formula & symmetry & case & method & remark & result \\
\hline
the reaction Si2H6* + Cl* → SiH3SiH2* + HCl* on Ni/Si-terminated NiSi(010) (axes b < a < c) & - & - & rev-vdW-DF2 & the barrier may be far too high, as the path may not begin at the reactant's lowest pose & d(Si–H) at the transition state for the bond being cleaved 2.09 Å; hydrogen-chlorine distance in the activated complex (bond being formed) 1.57 Å; magnitude of the imaginary frequency at the transition state in the rigid-slab approximation 700 cm⁻¹; q$_{Bader}$(ads) at the TS -0.09 e; zero-point energy correction to the forward activation energy -0.11 eV \\
amorphous oxide of Ga and Zn in the atomic ratio 2:1 & - & Ga atom (bonded to 4 O; 2.36 Å from the defect) at interstitial H (charge -1; as a hydroxyl; nearest metals Ga at 2.4 Å, Ga at 2.6 Å, Ga at 2.8 Å, Ga at 2.9 Å and Ga at 3.1 Å) & DFT-r2SCAN & not checked against measurements; a learned potential made the glass; metals trap two of the electrons; without the cell's charged background, about 0.2 eV higher per unit of positive charge; with the core hole its sign may differ & Ga 1s XPS binding energy shift (initial-state approximation) referenced to the mean of all Ga sites in the defect-free film 0.41 eV; initial-state chemical shift of the Ga 1s XPS binding energy from the same atom's defect-free value 0.26 eV \\
HfN & Fm-3m & He migration by the interstitial mechanism, at the highest saddle for diffusion in three dimensions, He next to 2 Hf and 2 N & DFT-r2SCAN & - & q$_{Bader}$(He) -0.11 e; volume of the He atom's Bader basin 3.4 Å^3 \\
ferroelectric LiTaO$_{3}$ & #161 & gold replacing lithium (AuLi) & DFT-r2SCAN & the spin is unsure & no. of unpaired electrons for defect charge +4 0.0; no. of unpaired electrons for defect charge +3 1; no. of unpaired electrons for defect charge 0 0.0; on-site magnetic moment of Au in the +3 charge state, integrated over the PAW sphere 0.37 μB \\
Ru & #194 & random substitution of ruthenium by hafnium, 3.1 per 100 lattice sites & r²SCAN on PBEsol geometries & - & rough proportion of the projected density of states (PDOS) at the Fermi energy due to ruthenium 98 %; rough proportion of the projected density of states (PDOS) at the Fermi energy due to hafnium 2 % \\
HCOOH adsorbed on bare hexagonal La2O3(0001) & - & coverage 0.83 per nm², intact & r²SCAN+rVV10 & at best metastable, as a reacted form is lower in r2SCAN+rVV10; a bond of the surface opens & closest bonding distance of adsorbate O to surface La 2.48 Å; closest bonding distance of adsorbate C to surface O 1.34 Å; largest Δr(C–O) upon adsorption 0.237 Å; largest Δr(O–H) upon adsorption -0.008 Å; largest Δr(C–H) upon adsorption 0.006 Å \\
pristine Ir(111) slab & - & band of the Ru-O stretch of O bonded to Ru (one mode per cell) at the reacting site after the step RuO4 → RuO3* + O*, 1.0 nm² cell & r²SCAN+rVV10 & the product may have lower forms & average length of the stretching bonds 1.669 Å; Cartesian interatomic force constant along the bond 44.1 eV/Å² \\
AlN(10-10), with one NH2 on each top Al and one H on each top N & - & reaction N-AlH2(NMe3)* + NH3 → N-AlH(NH2)(NMe3)* + H2 (co-reactant's ligand exchange; following N-H* + AlH3(NMe3) → N-AlH2(NMe3)* + H2; the grafted Al is bonded to one N and two NH2 of the surface), 0.93 nm² cell & rev-vdW-DF2//r²SCAN+rVV10 & not checked against measurements & reactant adsorption energy (negative if bound) -0.41 eV; energy of reaction with all products still adsorbed, relative to the isolated reactants -0.74 eV \\
CH$_{3}$ on silicon-terminated tetragonal MoSi$_{2}$(112) with a pre-existing C$_{6}$H$_{6}$ coverage of 1.8 per nm² & - & 1.65 nm² cell & rev-vdW-DF2 & this method missed its lab check on clean surfaces; an adsorbed state may be short-lived; the clean surface's cell may differ in width & ΔΔE_ads vs. clean surface (positive = weaker binding) 0.26 eV \\
gas-phase reaction SrCp2 + NH3 → SrCp(NH2) + CpH & - & - & transition-state theory on PBE0-D3(BJ)//ωB97M-V & not checked against measurements; the saddle lies below the separated products; the barrier from the reactants' complex may be much higher & log10 k$_{eff}$ (s⁻¹) per molecule at 100 Pa co-reactant pressure and 200 °C -8.0; log10 k$_{eff}$ (s⁻¹) per molecule at 100 Pa co-reactant pressure and 300 °C -5.0 \\
Si(110) surface with its remaining dangling bonds terminated by H & - & reaction GeH4(g) → GeH3* + H* (dissociative adsorption) at two top atoms that face each other across a trough (bare Si and bare Si), 1.25 nm² cell & r²SCAN+rVV10 & not checked against measurements & adsorption energy before reaction (negative if bound) -0.10 eV; product energy referenced to the separated reactants -2.49 eV \\
AlSb & F-43m & in shear on (111) along [1-10], other stresses relaxed & DFT-r2SCAN & - & lowest vibrational frequency of a small supercell strained 28% in shear (rigid translations removed, imaginary shown as negative) 0.96 THz \\
reaction HCl* → Cl* + H* on Si-terminated NbSi$_{2}$(10$\bar{1}$2) precovered with 9.1 Cl per nm² & - & 1.53 nm² cell & harmonic transition-state theory on optB88-vdW//rev-vdW-DF2 & the same calculation in rev-vdW-DF2 missed its lab check on clean surfaces' barriers; the surface itself rearranges; the layer rearranges into a lower form than its reference; the layer has a lower arrangement that the search missed; counts from the reactant's rearranged layer; the search may have missed a lower arrangement of the layer; may include a further rebuilding of the surface & log₁₀ of the forward rate constant k$_{f}$ (s⁻¹) at 200 °C 2.0; log₁₀ of the forward rate constant k$_{f}$ (s⁻¹) at 300 °C 3.5; log₁₀ of the forward rate constant k$_{f}$ (s⁻¹) at 400 °C 4.6 \\
α-In$_{2}$Se$_{3}$-structured In$_{2}$S$_{3}$ bilayer, face to face through the fourfold sides, AcBbA BcCaB → AcBbA CaAbC sliding & - & at -2% biaxial strain, sites lettered from the bottom, anions in capitals & DFT (LDA) & not checked against measurements; a layer's own planes slip at some shifts, so it may keep its form only by symmetry & lattice constant (fixed at the monolayer value under this strain) 3.748 Å; change in the potential step ΔV = V(vacuum above) − V(vacuum below) 3.8 mV; switchable out-of-plane polarization P_2D (half the absolute change in dipole per area) 0.017 pC/m; maximum shear stress along the interlayer sliding path 339 MPa \\
Ni$_{2}$Al$_{3}$ & #164 & silicon diffusion by exchange with a vacancy, on Al's site, paired with a vacancy of Al & PBEsol on r²SCAN geometries & not checked against measurements; activation energies built on it missed their lab check & activation energy for migration within the (001) plane 1.03 eV; upper bound on the barrier to 3D long-range migration, E$_{m}$ 1.16 eV; highest transition-state energy among the impurity hops, referenced to the ground-state impurity–vacancy complex 1.03 eV \\
amorphous oxide of Ga and Zn in the atomic ratio 1:1 & - & interstitial H (charge 0; as H on metal; nearest metals Zn at 1.7 Å, Zn at 2.0 Å, Ga at 3.0 Å, Ga at 3.1 Å and Ga at 3.1 Å) & DFT-HSE06 & not checked against measurements; a learned potential made the glass & ΔE vs. mean of neighbouring charge states (positive if this form is never stable, hydride at -1 only) 2.01 eV \\
sapphire (Al$_{2}$O$_{3}$) & - & defect pair of fluorine replacing oxygen and carbon replacing aluminum (FO–CAl), charge +3, spin 1/2, about C1 symmetry, nucleus: F with 2 Al at 1.86 to 1.87 Å, part of the defect, 2.78 Å from the atom with the most spin & r²SCAN on HSE06 geometries & - & atomic spin population (Voronoi partitioning) -0.001 electrons \\
Si$_{3}$N$_{4}$/GaN (polar faces) & - & N atom (bonded to 1 H at 1.01 Å and 2 Si at 1.68 to 1.72 Å; 1.5 Å from the defect's centre; 4.8 Å into the amorphous Si3N4 from the interface at the Ga face (0001) of GaN) at an N vacancy (charge +3; 3.7 Å into the amorphous Si3N4 from the interface at the Ga face (0001) of GaN) in a stack & DFT-HSE06 & one small model of the interface; includes a wider rearrangement of the stack; a bond of the stack has broken; a lower structure may be missing & q$_{IAO}$(N) in the ground state -1.01 e \\
zinc-blende GaP & F-43m & interstitial Pt & DFT-HSE06 & a lower state may be missing; this method missed its lab check on levels & zero-phonon line for electron capture in charge state +1 1.88 eV; relaxation energy for electron capture in charge state +1 0.26 eV; average phonon energy ⟨ħω⟩ for electron trapping at a defect of charge +1 26 meV; lower bound on the Huang–Rhys factor S for electron capture in charge state +1 9.9; classical ΔE$_{b}$ for nonradiative electron capture at charge +1 2.57 eV; photoluminescence peak energy for radiative recombination of a conduction-band electron with the defect in charge state +1 1.63 eV \\
(110) surface of germanium with every outermost atom terminated by a single hydrogen atom & - & etch step (*Ge)(*GeH)GeBr2 + HBr(g) → (*Ge)GeBr3 + *GeH2 (HBr breaking the Ge-Ge chain bond; once the site has reacted with 1 HBr), 1.36 nm² cell & r²SCAN+rVV10 & other bonds change too; so low a frequency is only rough & lower limit of the transition-state imaginary vibrational frequency 79 cm⁻¹ \\
amorphous oxide of Ga and Zn in the atomic ratio 5:1 & - & Zn atom (neighbours O at 1.90, 1.95 and 1.98 Å; nearest metal Ga at 3.02 Å; 2.55 Å from the defect) at interstitial H (charge +1; as a hydroxyl; nearest metals Ga at 2.3 Å, Ga at 2.5 Å, Zn at 2.6 Å, Ga at 2.6 Å and Zn at 3.1 Å) & DFT-r2SCAN & not checked against measurements; a learned potential made the glass; without the cell's charged background, about 0.2 eV higher per unit of positive charge; with the core hole its sign may differ & Zn 1s XPS binding energy shift (initial-state approximation) referenced to the mean of all Zn sites in the defect-free film 0.69 eV; initial-state chemical shift of the Zn 1s XPS binding energy from the same atom's defect-free value 0.70 eV \\
NO adsorbed on Si/Ti-terminated C54-TiSi2(131) (axes a < b < c) & - & - & rev-vdW-DF2 & - & shortest interfacial N–Si bond, adsorbate N to surface Si 1.79 Å; shortest interfacial N–Ti bond, adsorbate N to surface Ti 1.99 Å; shortest interfacial O–Ti bond, adsorbate O to surface Ti 1.89 Å; adsorbate N–O bond length 1.40 Å \\
amorphous In-Ga-Zn-O (In:Ga:Zn = 1:4:1) & - & O atom (bonded to 1 In, 1 Ga and 1 Zn; 2.57 Å from the defect) at interstitial H (charge -1; as a hydroxyl; nearest metals Ga at 2.5 Å, Ga at 2.6 Å, In at 2.8 Å, Ga at 2.8 Å and Ga at 3.6 Å) & DFT-r2SCAN & not checked against measurements; a learned potential made the glass; metals trap two of the electrons, and in HSE06 such forms are almost never as stable as charge +1; without the cell's charged background, about 0.2 eV higher per unit of positive charge; with the core hole its sign may differ & O 1s XPS binding energy shift (initial-state approximation) referenced to the mean of all O sites in the defect-free film -0.29 eV; initial-state chemical shift of the O 1s XPS binding energy from the same atom's defect-free value -0.13 eV \\
Al(dmap)Cl adsorbed on Al/Cu-terminated η2-CuAl(001) (axes b < c < a) & - & dmap: 1-dimethylamino-2-propoxide & r²SCAN+rVV10//rev-vdW-DF2 & the same calculation in rev-vdW-DF2 missed its lab check & formation energy from Al(s), CH$_{4}$(g), H$_{2}$O(g), NH$_{3}$(g), HCl(g) and H$_{2}$(g) 0.47 eV \\